At the rev-vdW-DF2 level, MoS2 (3 ML, layer sequence AbA BcB AbA) (sites lettered from the bottom, anions in capitals, in an applied vertical field D/ε0, positive upward, atoms held fixed, steps are vacuum above minus below, without the applied field's own drop) (remark: not checked against measurements) shows an electrostatic potential step at -2 V/nm of -3138.1 mV, an electrostatic potential step at -1 V/nm of -1568.6 mV, an electrostatic potential step at -0.4 V/nm of -627.5 mV, an electrostatic potential step at 0 V/nm of 0.0 mV, an electrostatic potential step at 0.4 V/nm of 627.5 mV and an electrostatic potential step at 1 V/nm of 1568.7 mV.